Calculated properties

[DLPNO-CCSD(T)/CBS//B3LYP-D4 plus ωB97M-V/SMD solvation] the aqueous cleavage of the Si-O bond of Si(OH)2F-OSiH3 (a cluster model of SiO2) by water, 1 further explicit water, in pure water, associative path (remark: this method missed its lab check; a structure keeps a stray imaginary mode): Gibbs free energy of the second intermediate (adduct) relative to the separated reactants at 25 °C = 60.8 kJ/mol
[r2SCAN on r2SCAN+rVV10 geometries] Si0.5Ge0.5(100)-(2×1), with one Cl on each dimer atom, O atom (in Cl2MoO2; bonded to Mo) of reacted MoO2Cl2 (turned into Cl3MoO2 (with Cl from the slab, on Si)), coverage 0.82 per nm² (remark: one random arrangement of the alloy; other products may be lower): Q_Bader of O (ground state) = -0.67 e
[HSE06 hybrid DFT] ZrO2, tetragonal, S.G. P42/nmc, cation sites 6.25% Mg and 12.5% Nb, stress-free, Zr26Nb4Mg2O64 SQS supercell, one configuration (remark: not checked against measurements; the tetragonal cell is distorted, and is tetragonal only on average): pseudocubic lattice parameter, shortest axis = 5.054 Å, intermediate pseudo-cubic cell parameter = 5.074 Å, max(apc, bpc, cpc) = 5.285 Å
[HSE06 hybrid DFT] 4H-SiC (No. 186), Mg–C complex (Mg_{Si}–C_{Si}), ground-state configuration in each charge state (remark: the spin is unsure; not checked against measurements): change in defect formation energy at -1.5% volumetric strain under hydrostatic deformation, charge state 0 = 56 meV, change in defect formation energy at +1.5% volumetric strain under hydrostatic deformation, charge state 0 = -63 meV, formation energy at -2% (001) biaxial strain relative to the unstrained crystal, q = 0 = 139 meV, formation energy at +2% (001) biaxial strain relative to the unstrained crystal, q = 0 = -311 meV, formation enthalpy change of the defect in charge state 0 with uniaxial loading along [100] to -1% strain, preferred orientation = -77 meV, formation enthalpy change of the defect in charge state 0 with uniaxial loading along [100] to +1% strain, preferred orientation = -119 meV
[HSE06 on r2SCAN geometries] amorphous oxide of In and Zn in the atomic ratio 1:3, O atom (bonded to 1 In and 2 Zn; 2.72 Å from the defect) at interstitial H (charge +1; as a hydroxyl; nearest metals Zn at 2.2 Å, Zn at 2.5 Å, In at 2.7 Å, In at 2.8 Å and Zn at 2.8 Å) (remark: such values missed their lab check; a learned potential made the glass): oxygen-17 quadrupolar coupling C_Q = 3.65 MHz
[HSE06+rVV10 on r2SCAN+rVV10 geometries] one Pt atom on free-standing monolayer 1H-MoS2 with two S vacancies, one in each face and as close as they can be, at 2% biaxial tension (remark: the same calculation in r2SCAN+rVV10 missed its lab check; the top is a crossing of two electronic states): energy at the top of the pass-through barrier, relative to the atom far from the sheet = -4.43 eV, energy difference between the penetration transition state and an adatom on the pristine sheet, positive if the transition state is higher = -1.41 eV
[r2SCAN meta-GGA] Al3Ti (I4/mmm), free-standing 2.97 nm thick (112) film, D022 structure, 13 atomic layers (remark: magnetic here, unlike the bulk, perhaps spuriously; functionals differ widely on its moments): largest atomic moment, m_max = 0.54 μB, min. on-site moment μ_min (negative if antiparallel to μ_max) = -0.03 μB, signed sum of atomic magnetic moments in the 52-atom cell = 1.00 μB
[r2SCAN on HSE06 geometries] orthorhombic HfO2 (No. 29), O–O complex (O_{i}–O_{i}), charge +1, spin 1/2, about C1 symmetry, nucleus: O with 1 O at 1.32 Å and 2 Hf at 2.15 to 2.18 Å, part of the defect and with the most spin (remark: this charge is never the stable one; the electron may be partly the host's own; the sign means little, as η is near 1): CQ(¹⁷O) = 11.9 MHz